Calculated properties

formula, space group, case, method, remark, result, experiment
CrVO4-type InVO4, -, -, PET-OMat-S+D3(BJ) (machine-learned potential), -, "lattice thermal conductivity at 300 K, averaged over x, y and z 9.750 W/(m·K); direction-averaged lattice contribution to the thermal conductivity at 300 K with every element isotopically pure 9.762 W/(m·K)", -
BaSrRhNiO6, "F-43m, no. 216", -, DFT (PBEsol), -, compression modulus 142 GPa, -
hexagonal La2O3, -, applied [1-100]–[0001] shear of +3.6%, hybrid DFT (HSE06), -, calculated min. direct gap 5.411 eV, "La2O3 (C-form, Ia-3): optical gap 5.6 eV (film, onset of strong absorption, UV absorption edge)"
Au2InPd2Sb, "P-4m2, no. 115", -, r2SCAN+SOC, -, "near-Fermi-level density of states (DOS, window half-width ≈ 0.2 eV) 0.516 states/eV per atom", -
Ta3In3Al2, "P-62m, no. 189", -, SevenNet-l3i5 (machine-learned potential), without LO-TO splitting, highest phonon wavenumber at q = 0 (without LO–TO splitting) 269 cm⁻¹, -
Al3PAsSb, "C2221, no. 20", -, DFT (PBEsol), doubtful, static εr 12.2, -
Pb3CdS4, "C2/m, no. 12", -, hybrid DFT (HSE06), without LO-TO splitting, highest phonon wavenumber at q = 0 (without LO–TO splitting) 252 cm⁻¹, -
Cu2Al3, "P-3m1, no. 164", applied [11-20]–[0001] shear of +2.4%, r2SCAN+D3(BJ), -, calculated band gap 0.00 eV, -
Li2Bi2O2SSe, "P4mm, no. 99", -, BEEF-vdW, -, cell volume per atom 17.7 Å3/atom, -
La3N2S, P-3m1, -, MACE-MPA-0 (machine-learned potential), without LO-TO splitting, highest phonon wavenumber at q = 0 (without LO–TO splitting) 310 cm⁻¹, -
Hf3SnO8, "P-43m, no. 215", -, DFT (r2SCAN), -, compression modulus 246 GPa, -
TiAl, "P21/m, no. 11", -, r2SCAN+rVV10+SOC, doubtful, Fermi-surface average of vF 2.367 10⁵ m/s, -